DFT results

Compound & Space group & Case & Theory & Remark & Result \\
\hline
TiPtS2Se2 & P-3m1 & - & r2SCAN+rVV10 & - & V/N 20.8 Å³/atom \\
ordered HgS₀.₂₅Se₀.₇₅ & Pmm2 & - & PBEsol & - & V/N 27.9 Å³/atom \\
SnPb₂TeO₄Br₂ & Amm2 & - & r2SCAN+SOC & - & V/N 20.4 Å³/atom \\
Ca-In-Bi compound CaIn₂Bi & P4/mmm & - & PET-MAD-S 1.6 (machine-learned potential) & - & GH 15.06 GPa; Hill-averaged Young's modulus 39.89 GPa; c11 64.53 GPa; c12 31.33 GPa; c13 24.97 GPa; c33 53.10 GPa \\
Zr-Au-Ag compound Zr₂Au₄Ag₃ & C2/m & - & HSE06 & - & formation energy from the elements -0.31 eV per atom \\
Nb-Cu compound Nb₄Cu & Fmmm & - & r2SCAN & - & theoretical density 8.606 g/cc; average nearest-neighbor distance 2.715 Å; lattice parameter along the a axis 3.415 Å; b-axis length 4.322 Å; unit-cell edge length c 22.76 Å; average Cu-site bond length (14 nearest neighbors) 2.899 Å \\
C₄H₅N₃O₂ & P1 & uniaxial [010] strain of -2% & HSE06+BSE & - & electron–hole binding energy of the lowest direct excitonic state 2.629 eV; lowest bright exciton energy 2.271 eV \\
Ta-Mo-Co-Al compound TaMoCo₈Al₂ & P3m1 & - & r2SCAN & doubtful & V/N 12.3 Å³/atom \\
barium nickel palladium antimonide Ba₂Ni₂Pd₂Sb₃ & I4̄m2 & - & LDA & doubtful: it includes the strain energy of another functional's geometry & formation energy from the elements -0.53 eV per atom \\
Sr-Cd-Bi compound Sr₉Cd₄Bi₉ & Pbam & biaxial ε∥ = +1%, (010) plane & optB88-vdW & - & V/N 36.6 Å³/atom \\
yttrium vanadium oxide YVO₃ & Pm3̄m & - & PBEsol+DMFT & - & largest long-lived d-shell local moment in the paramagnetic state 1.332 Bohr magnetons; max. instantaneous d moment 1.959 Bohr magnetons; quasiparticle mass enhancement 3.202 \\
AlB2-type MnB₂ & P6/mmm & shear strain of +3.38% between the [11̄00] and [0001] directions & r2SCAN & - & average nearest-neighbor distance 1.911 Å; smallest first-neighbour distance of manganese 2.262 Å; maximum distance from Mn to its first-shell neighbors 2.339 Å \\
hafnium tantalum germanide Hf₂TaGe₆ & C222 & - & MACE-MPA-0 (machine-learned potential) & without LO-TO splitting & top zone-centre optical mode 216 cm⁻¹ \\
hafnium ruthenium germanide Hf₂RuGe & P2₁/m & - & SevenNet-0 (machine-learned potential) & - & GH 26.50 GPa; Hill-averaged Young's modulus 74.18 GPa; Poisson's ratio (Hill) 0.400; aggregate compressional wave velocity VP 3.635 km s⁻¹; S-wave velocity of the polycrystalline material 1.487 km s⁻¹; Debye temperature from elastic wave velocities 189.9 K \\
Ru-Ni compound Ru₉Ni & P6̄m2 & biaxial ε∥ = -3.6%, (0001) plane & r2SCAN & - & lattice parameter along the a axis 2.602 Å; unit-cell edge length c 21.54 Å; theoretical density 12.73 g/cc; average nearest-neighbor distance 2.593 Å; smallest first-neighbour distance of nickel 2.571 Å; maximum distance from Ni to its first-shell neighbors 2.602 Å \\
La3CP & Cmcm & - & r2SCAN-L & - & N(E) within ~0.2 eV of EF 0.917 states/eV per atom \\
Cd3HgS2Se2 & R3m & - & PBEsol & - & calculated energy gap 0.15 eV \\
C₁₀H₁₂Br₂CuN₄O₂ & P1̄ & at 4 GPa & PBEsol+DMFT & - & largest long-lived d-shell local moment in the paramagnetic state 0.088 Bohr magnetons; max. instantaneous d moment 0.410 Bohr magnetons; quasiparticle mass enhancement 1.049 \\
BeHgZn₈Se₆Te₄ & C2 & - & r2SCAN & - & calculated energy gap 1.42 eV \\
Ir-Hg-Tl compound Ir₄HgTl₃ & P4/mmm & - & vdW-DF-cx & doubtful & N(E) within ~0.2 eV of EF 0.515 states/eV per atom \\
SrAg2Te2 & P-3m1 & - & r2SCAN-L & - & V/N 29.7 Å³/atom \\
manganese telluride MnTe & P6₃/mmc & biaxial ε∥ = -2%, (0001) plane & HSE06 & - & magnetization M 0.00 Bohr magnetons per atom \\
B2 TiNi & Pm-3m & - & PBEsol & doubtful & energy relative to the P4/nmm phase -44.98 meV atom⁻¹ \\
manganese cobalt silicide Mn₂CoSi₃ & Cmmm & - & PBEsol & not the ground state & magnetization M 0.66 Bohr magnetons per atom \\
FeCl2F6 & R-3 & on the lattice of OsCl2F6 & OFR2 & - & calculated energy gap 0.00 eV \\
Ru-Pt-Ni-Al compound Ru₃PtNiAl₅ & P4mm & - & r2SCAN & - & theoretical density 8.724 g/cc; average nearest-neighbor distance 2.553 Å; lattice parameter along the a axis 3.004 Å; unit-cell edge length c 14.60 Å; average Pt-site bond length (8 nearest neighbors) 2.669 Å \\
magnesium gallium sulfide Mg₂Ga₂S₅ & P3̄m1 & biaxial ε∥ = -2%, (0001) plane & LDA & - & calculated energy gap 1.34 eV \\
Sr5V5O14 & P-3m1 & - & r2SCAN & - & magnetization M 0.21 Bohr magnetons per atom \\
Cs₂AlH₄F & P4/mmm & - & HSE06+BSE & - & median optical transition energy 6.846 eV \\
CaC₂-II & C2/c & - & PBEsol & - & calculated minimum vertical band gap 2.430 eV \\
Ru3Pt2NiAl2 & P4/mmm & +5.4% shear strain between [001] and [110] & r2SCAN & - & average nearest-neighbor distance 2.528 Å; smallest first-neighbour distance of ruthenium 2.500 Å; maximum distance from Ru to its first-shell neighbors 2.813 Å \\
Ti2TaW6 & C2/m & - & HSE12 & - & calculated energy gap 0.00 eV \\